Computed values

PBE+D3(BJ) run on BiSeI (Pnma), +1.6% strain applied along the [010] axis finished: E(ε) − E(0) = 1.000 meV/atom, uniaxial stress (tension positive) = 0.630 GPa
PET-OMat-S (machine-learned potential) run on Cd₃SSeTe (P3m1), biaxial ε∥ = +1.5%, (0001) plane finished: E(ε) − E(0) = 3.174 meV/atom, mean in-plane normal stress in the tension-positive convention = 1.088 GPa
CHGNet 0.3.0 (machine-learned potential) run on Zn₂ScAl₃O₈ (R-3m), +1.6% equibiaxial strain in (0001), other strain components zero finished: E(ε) − E(0) = 5.372 meV/atom, mean in-plane normal stress in the tension-positive convention = 5.151 GPa
PBE+D3(BJ) run on BaMg2Bi2 (P-3m1), +3% biaxial strain in the (0001) plane finished: E(ε) − E(0) = 12.48 meV/atom, mean in-plane normal stress in the tension-positive convention = 1.921 GPa
PBE+U run on TiO₂ (Fd-3m), biaxial ε∥ = +1.2%, (001) plane finished: E(ε) − E(0) = 1.245 meV/atom, mean in-plane normal stress in the tension-positive convention = 0.652 GPa
Stillinger-Weber (force field) run on ordered Hg₀.₅Zn₀.₅Te (R3m), +2.4% equibiaxial strain in (0001), other strain components zero finished: E(ε) − E(0) = 12.63 meV/atom, mean in-plane normal stress in the tension-positive convention = 2.617 GPa
PET-OMat-S (machine-learned potential) run on Ba2TiSnO6 (Fm-3m), +2.4% biaxial strain in the (001) plane finished: E(ε) − E(0) = 12.71 meV/atom, mean in-plane normal stress in the tension-positive convention = 5.876 GPa
MACE-MPA-0+D3(BJ) (machine-learned potential) run on cristobalite-type BPO₄, biaxial ε∥ = +0.75%, (001) plane finished: E(ε) − E(0) = 0.259 meV/atom, mean in-plane normal stress in the tension-positive convention = 0.518 GPa
PET-OMat-S (machine-learned potential) run on ZnSnCTe (I2₁2₁2₁), biaxial ε∥ = -2%, (001) plane finished: E(ε) − E(0) = 6.793 meV/atom, mean in-plane normal stress in the tension-positive convention = -2.487 GPa
PET-OMat-S+D3(BJ) (machine-learned potential) run on alpha-quartz SiO2 (P3121), +2% biaxial strain in the (0001) plane, other dimensions held finished: E(ε) − E(0) = 3.102 meV/atom, mean in-plane normal stress in the tension-positive convention = 1.931 GPa
PET-OMat-S (machine-learned potential) run on ordered Sn₀.₅Si₀.₁₂₅Ge₀.₃₇₅ (P3m1), +2.4% shear deformation between [0001] and [11-20] finished: E(ε) − E(0) = 1.179 meV/atom, shear stress = 0.557 GPa
DFT (PBE) run on Ga₃Al₃As₅Sb (P3m1), +3% equibiaxial strain in (10-10), other strain components zero finished: E(ε) − E(0) = 18.48 meV/atom, mean in-plane normal stress in the tension-positive convention = 3.820 GPa
DFT (PBE) run on Cu₂CdSn (P-6m2), biaxial ε∥ = +1.2%, (11-20) plane (remark: doubtful) finished: E(ε) − E(0) = 0.800 meV/atom
DFT-LDA run on 6H-ZnS (P63mc), -4.5% uniaxial strain along [0001], other dimensions held finished: E(ε) − E(0) = 19.86 meV/atom, uniaxial stress (tension positive) = -7.660 GPa
DFT (PBE) run on tetragonal HfO₂, -3% equibiaxial strain in (001), other strain components zero finished: E(ε) − E(0) = 39.82 meV/atom, mean in-plane normal stress in the tension-positive convention = -20.48 GPa
AM05 run on ordered AlP₀.₆As₀.₄ (I-4m2), biaxial ε∥ = -2.25%, (110) plane finished: E(ε) − E(0) = 8.492 meV/atom, mean in-plane normal stress in the tension-positive convention = -2.870 GPa